crystal	symmetry	case	method	remark	result
wurtzite AlN	-	O–O defect pair (O_N–O_N), charge -1, spin 1/2, about C1 symmetry, nucleus: Al with 1 O at 1.80 Å, 2 N at 1.90 to 1.91 Å and 1 Al at 2.54 Å, 2.9 Å from the atom with the most spin	DD-PBE0 on HSE06 geometries	this charge is never the stable one	aluminum-27 nuclear quadrupole coupling eQV_zz/h -3.44 MHz; N↑ − N↓ in the atom's Voronoi cell 0.162 electrons
the aqueous cleavage of the Hf-O bond of Hf(OH)3-OHf(OH)3 (a cluster model of HfO2) by F⁻	-	3 further explicit waters, etchant at 1 mol/L, a path on which the metal first binds the new group	PBE0-D3(BJ)/SMD//B3LYP-D4	this method missed its lab check; includes the metal's uptake of water; the metal may hold too few waters; forms with a further bridge, which can be much lower, were left out	free energy of the pre-reaction complex with respect to the isolated reactants at 25 °C -44.7 kJ mol⁻¹; Gibbs free energy of the first transition state (Hf-F bond formation) relative to the separated reactants at 25 °C -35.4 kJ mol⁻¹; relative Gibbs energy ΔG of the intermediate (bond uncleaved, incoming non-water group bound to the metal, 25 °C, separated reactants as zero) -103.2 kJ mol⁻¹; free energy of the second transition state (Hf–O bond breaking) relative to the isolated reactants at 25 °C -50.3 kJ mol⁻¹; relative free energy of the product complex (PC) at 25 °C, with the sum of the isolated reactants set to zero -59.6 kJ mol⁻¹
aqueous-phase reaction of F⁻ with Si(SiH3)F2-SiH3 (Si cluster model) that breaks the Si-Si bond	-	with 6 extra explicit water molecules and 1 M etchant, via an associative route	r2SCAN-D4/SMD//B3LYP-D4	this method missed its lab check	free energy of activation ΔG_act (25 °C, max. rise from reactants or any prior minimum, even off-path) 59.5 kJ mol⁻¹; lg(k/s⁻¹) per bond from Eyring theory at 25 °C and c(etchant) = 1 mol/L 2.4
zinc-blende CdS	F-43m	Pb dopant on a Cd site (Pb_Cd), Δμ_i = 0 for all elements, relative to the elemental phases	rev-vdW-DF2 with HSE06 band edges	not checked against measurements	defect formation energy at mid-gap 0.95 eV; energetically most favorable charge state, Fermi level halfway between VBM and CBM 0.00 e